Simulation summary

Task: estimate the PBEsol result for BaMnRhAs2 (I-4m2).
Answer: net moment 0.45 μB per atom

Task: estimate the HSEsol result for CrSrBaO$_{4}$ (P2$_{1}$/m).
Answer: net moment 0.29 μB per atom

Q: What does r2SCAN give for the MnSr$_{2}$O$_{3}$Cl(100) surface (P4/nmm) (5.8 Å thick film)?
A: The net moment is 0.57 μB per atom.

Task: estimate the rVV10 result for a sheet of Ti2MnTe6 (C2/m) (2 layers).
Answer: net moment 0.30 μB per atom

Task: estimate the LDA result for a film with its surfaces parallel to the (0001) planes of Co$_{3}$Fe$_{2}$ (~8 Å thick ({111} of the parent cubic lattice), outermost Co replaced by Ni).
Answer: net moment 1.86 μB per atom

Q: What does r2SCAN give for Al$_{6}$CoRu$_{4}$Fe (Amm2) (remark: not the ground state)?
A: The net moment is 0.22 μB per atom.

In experiments on SnMn3N (perovskite, Pm-3m), the saturation moment per atom is 0.396 μB (ferromagnetic, per Mn atom).
Task: estimate the r2SCAN result for SnMn$_{3}$N (Cmcm) (remark: doubtful: it relaxed to a cell whose proportions differ from the given one's by over 8%).
Answer: net moment 2.09 μB per atom

Task: estimate the LDA result for Fe$_{3}$La$_{2}$ (P$\bar{3}$m1).
Answer: net moment 0.69 μB per atom

Task: estimate the r2SCAN+rVV10 result for the Ni$_{2}$CoFe(11$\bar{2}$0) surface (P$\bar{3}$m1) (3.7 Å thick film).
Answer: net moment 1.66 μB per atom

Q: What does r2SCAN give for the (101) surface of Mn2FeB2 (P4/mbm) (9.0 Å film)?
A: The net moment is 1.43 μB per atom.

Q: What does PBEsol give for half-Heusler PtDySb?
A: The net moment is 1.63 μB per atom.

Q: What does r2SCAN+rVV10 give for the (100) surface of HfFe4Ge2 (P42/mnm) (6.9 Å film)?
A: The net moment is 1.57 μB per atom.

Task: estimate the HSE06 result for the GaFe$_{3}$Ta$_{2}$(10$\bar{1}$0) surface (P6$_{3}$/mmc) (12.5 Å thick film).
Answer: net moment 1.20 μB per atom

Q: What does PBEsol give for MnSe (manganese(II) selenide) (P6$_{3}$/mmc) (remark: not the ground state)?
A: The net moment is 1.92 μB per atom.

Task: estimate the PBEsol+SOC result for the U$_{2}$O$_{2}$Te(101) surface (I4/mmm) (11.1 Å thick film).
Answer: net moment 1.04 μB per atom

Task: estimate the PBEsol+SOC result for GaInCo$_{4}$Y$_{4}$ (P4/m) (remark: doubtful).
Answer: net moment 0.14 μB per atom

Task: estimate the HSEsol result for a sheet of Ti2ZrMoSe8 (C2/m) (2 layers).
Answer: net moment 0.19 μB per atom

Q: What does BEEF-vdW give for the Ni$_{2}$CoRu(11$\bar{2}$0) surface (P$\bar{6}$m2) (5.1 Å thick film)?
A: The net moment is 0.84 μB per atom.

Task: estimate the HSEsol result for the CrHf$_{2}$N$_{3}$(001) surface (Immm) (4.6 Å thick film).
Answer: net moment 0.63 μB per atom

Q: What does r2SCAN give for BaMnF4 (Cmc21) (remark: not the ground state)?
A: The net moment is 0.83 μB per atom.

Q: What does LDA give for a film with its surfaces parallel to the (11$\bar{2}$0) planes of AlCu$_{2}$Co (about 8 Å thick, with tin in place of the outermost aluminum)?
A: The net moment is 0.28 μB per atom.

Task: estimate the BEEF-vdW result for the FeYSi(100) surface (P4/nmm) (10.0 Å thick film).
Answer: net moment 0.25 μB per atom

Task: estimate the r2SCAN result for a (101) film of Ru2EuAs2 (about 8 Å thick, with antimony in place of the outermost arsenic).
Answer: net moment 1.42 μB per atom

Task: estimate the HSE06 result for the RhZnF$_{6}$(10$\bar{1}$0) surface (R$\bar{3}$) (4.3 Å thick film).
Answer: net moment 0.12 μB per atom